Calculations on a sheet of GeSb2SeTe3 (-1.5% biaxial strain in its plane) with DFT (r2SCAN) (remark: doubtful) yield an ionization energy of 4.93 eV.

With DFT (r2SCAN), we obtain for a sheet of AsSc3SeTe5 an ionization energy of 5.35 eV.

Calculations on a free-standing 2D crystal of NaNbCl₆ (sodium hexachloroniobate) with HSE06@PBE yield an ionization energy of 8.63 eV.

Calculations on a free-standing 2D crystal of ZrNBr (zirconium nitride bromide) (-2% equibiaxial in-plane strain) with TPSS yield an ionization energy of 6.20 eV.

With hybrid DFT (HSE06), we obtain for a free-standing 2D crystal of MnI₂ (manganese(II) iodide) (same cell size and shape as MgI₂) an ionization energy of 6.42 eV.

With DFT (r2SCAN), we obtain for a free-standing 2D crystal of SnPtSSe₃ (remark: doubtful) an ionization energy of 5.74 eV.

With WC, we obtain for a free-standing 2D crystal of Bi₂S₃ (bismuth sulfide) (-2% equibiaxial in-plane strain) an ionization energy of 6.58 eV.

Calculations on a free-standing 2D crystal of CdInAlTe₄ with HSE06@PBE yield an ionization energy of 4.89 eV.

With DFT (r2SCAN), we obtain for a sheet of HfZrS4 (+1.5% biaxial strain in its plane) an ionization energy of 6.86 eV.

With DFT (LDA), we obtain for a free-standing 2D crystal of Sn₄Te₃Se an ionization energy of 4.58 eV.

Calculations on a sheet of NbOI2 with DFT (r2SCAN) yield an ionization energy of 5.49 eV.

Calculations on a free-standing 2D crystal of ScSbSeTe₂ (+2.4% equibiaxial in-plane strain) with hybrid DFT (HSE06) (remark: doubtful) yield an ionization energy of 6.25 eV.

Calculations on a free-standing 2D crystal of Bi₂Te₂S (+1% equibiaxial in-plane strain) with PBE0@PBE yield an ionization energy of 6.27 eV.

With AM05, we obtain for a free-standing 2D crystal of WMo₂Re₂S₁₀ (+2.4% equibiaxial in-plane strain) an ionization energy of 4.83 eV.

With DFT (PBE), we obtain for a free-standing 2D crystal of Y₂S₃ (yttrium sulfide) (same cell size and shape as Y₂Se₃) an ionization energy of 6.91 eV.

Calculations on a free-standing 2D crystal of W₂MoS₃Se₃ (in-plane uniaxial ε = +3.6%, ⊥ shortest lattice translation, other dimensions kept constant) with BLYP (remark: doubtful) yield an ionization energy of 5.09 eV.

Calculations on a free-standing 2D crystal of InGaSSe (-0.75% equibiaxial in-plane strain) with DFT (PBE) (remark: doubtful) yield an ionization energy of 5.92 eV.

With LAK, we obtain for a free-standing 2D crystal of Sn₂STe an ionization energy of 4.12 eV.

Calculations on a free-standing 2D crystal of Bi₂Sb₂SeTe₂S₃ with RPBE yield an ionization energy of 5.28 eV.

With DFT (LDA), we obtain for a free-standing 2D crystal of Hf₄ZrS₁₀ (+2% in-plane uniaxial strain perpendicular to the shortest lattice vector) an ionization energy of 6.43 eV.

With r2SCAN+D3(BJ), we obtain for a free-standing 2D crystal of CaCl₂ (calcium chloride) (+1.5% in-plane uniaxial strain perpendicular to the shortest lattice vector) an ionization energy of 8.54 eV.

Calculations on a free-standing 2D crystal of InS (indium monosulfide) with PBEsol+D3(BJ)+SOC yield an ionization energy of 5.76 eV.

Calculations on a free-standing 2D crystal of Zr₂N₂ClBr with DFT (LDA) (remark: doubtful) yield an ionization energy of 6.30 eV.

Calculations on a sheet of In5GaSe6 (+2.4% biaxial strain in its plane) with TPSS yield an ionization energy of 5.90 eV.

Calculations on a sheet of Ga3Te2Se (+4.5% biaxial strain in its plane) with PBE0@PBE (remark: doubtful) yield an ionization energy of 5.99 eV.

Calculations on a free-standing 2D crystal of GeS (germanium monosulfide) (+0.5% equibiaxial in-plane strain) with PBEsol+D3(BJ) (remark: doubtful: it relaxed to a cell whose proportions differ from the given one's by over 8%) yield an ionization energy of 4.79 eV.

Calculations on a free-standing 2D crystal of ZrSSe with DFT (PBEsol) yield an ionization energy of 5.78 eV.

With DFT (PBE), we obtain for a free-standing 2D crystal of Sn₃V₂O₈ an ionization energy of 5.65 eV.

Calculations on a free-standing 2D crystal of Zn₃CdBr₈ with hybrid DFT (HSE06) yield an ionization energy of 7.88 eV.

Calculations on a free-standing 2D crystal of Sn₃PbO₄ (+1.6% in-plane uniaxial strain perpendicular to the shortest lattice vector) with DFT (PBEsol) (remark: doubtful) yield an ionization energy of 5.42 eV.

With WC, we obtain for a free-standing 2D crystal of Bi₂Te₃ (bismuth telluride) an ionization energy of 5.43 eV.

Calculations on a free-standing 2D crystal of InSe (indium monoselenide) (+1.6% in-plane uniaxial strain perpendicular to the shortest lattice vector) with DFT (r2SCAN) yield an ionization energy of 6.19 eV.